{"formula": "CTa₂", "sg": "I4/mcm", "case": "fixed Mn₂C cell", "xc": "rev-vdW-DF2", "density of electronic states g(E) within roughly 0.2 eV on either side of the Fermi level [states/eV per atom]": 0.253}
{"formula": "LaMnSb₂", "sg": "P4/nmm", "case": "fixed YMnSb₂ cell", "xc": "HSE06", "density of electronic states g(E) within roughly 0.2 eV on either side of the Fermi level [states/eV per atom]": 0.454, "spin polarization near the Fermi level [%]": 14.17, "largest local magnetic moment (spin contribution) [μ_B]": 4.005}
{"formula": "Al₆CoCu₃", "sg": "P3m1", "xc": "TPSS", "density of electronic states g(E) within roughly 0.2 eV on either side of the Fermi level [states/eV per atom]": 0.192}
{"formula": "Au6InSn", "sg": "Cmmm", "xc": "AM05", "density of electronic states g(E) within roughly 0.2 eV on either side of the Fermi level [states/eV per atom]": 0.372}
{"formula": "C₄HfSiTa₂", "sg": "R3m", "xc": "vdW-DF-cx", "remark": "doubtful: the average over energy may be far from the value at the Fermi level itself, and can even change the other way", "density of electronic states g(E) within roughly 0.2 eV on either side of the Fermi level [states/eV per atom]": 0.182}
{"formula": "MoNb₂Ti", "sg": "P4/mmm", "case": "uniaxial strain ∥ [001]: -0.5%", "xc": "v2-sregTM", "density of electronic states g(E) within roughly 0.2 eV on either side of the Fermi level [states/eV per atom]": 1.346, "Fermi velocity averaged over the Fermi surface [10⁵ m/s]": 3.830}
{"formula": "CrFeV₂", "sg": "Fm3̄m", "case": "fixed V₂MoFe cell", "xc": "r2SCAN", "remark": "doubtful", "density of electronic states g(E) within roughly 0.2 eV on either side of the Fermi level [states/eV per atom]": 0.550, "Fermi velocity averaged over the Fermi surface [10⁵ m/s]": 3.750, "spin polarization near the Fermi level [%]": 6.66, "Voigt–Reuss–Hill shear modulus [GPa]": 92.66, "Hill Young's modulus E_H [GPa]": 216.6, "elastic constant C11 [GPa]": 249.6}
{"formula": "AuGa₃Sc₂", "sg": "P3m1", "case": "strained +1.8% in shear between [0001] and [112̄0]", "xc": "WC", "density of electronic states g(E) within roughly 0.2 eV on either side of the Fermi level [states/eV per atom]": 0.261}
{"formula": "ordered Zn₀.₅Hg₀.₅S₀.₇₅Te₀.₂₅", "sg": "Pmmm", "xc": "r2SCAN", "density of electronic states g(E) within roughly 0.2 eV on either side of the Fermi level [states/eV per atom]": 0.268}
{"formula": "FeO₆Pb₂Ta", "sg": "P4/mmm", "xc": "mBEEF", "remark": "not the ground state", "density of electronic states g(E) within roughly 0.2 eV on either side of the Fermi level [states/eV per atom]": 0.106, "spin polarization near the Fermi level [%]": -64.19}
{"formula": "BaMgAu", "sg": "P-62m", "case": "+3% uniaxial strain along [11-20], other dimensions held", "xc": "TM", "remark": "doubtful: the cells may differ in a second way, such as a distortion that only some of them made, so their differences needn't come from the stated change", "density of electronic states g(E) within roughly 0.2 eV on either side of the Fermi level [states/eV per atom]": 0.752}
{"formula": "LaNiSiSn", "sg": "Cmcm", "case": "strained +3.6% in shear between [100] and [010]", "xc": "r2SCAN", "density of electronic states g(E) within roughly 0.2 eV on either side of the Fermi level [states/eV per atom]": 0.394, "total energy per atom referenced to zero strain [meV per atom]": 3.322, "shear stress [GPa]": 1.440}
{"formula": "Pt2CuZn", "sg": "I4/mmm", "xc": "HSE06", "density of electronic states g(E) within roughly 0.2 eV on either side of the Fermi level [states/eV per atom]": 0.250, "Fermi velocity averaged over the Fermi surface [10⁵ m/s]": 11.24}
{"formula": "NbCu8", "sg": "I4/mmm", "case": "on the lattice of NbRh8", "xc": "r2SCAN", "density of electronic states g(E) within roughly 0.2 eV on either side of the Fermi level [states/eV per atom]": 0.681}
{"formula": "O₃PbRh", "sg": "P6₃/mmc", "case": "fixed BaRhO₃ cell", "xc": "MS-B86bl", "density of electronic states g(E) within roughly 0.2 eV on either side of the Fermi level [states/eV per atom]": 0.531}
{"formula": "Hg₂SbZr", "sg": "I4̄m2", "xc": "WC+SOC", "density of electronic states g(E) within roughly 0.2 eV on either side of the Fermi level [states/eV per atom]": 0.562, "Fermi velocity averaged over the Fermi surface [10⁵ m/s]": 4.048}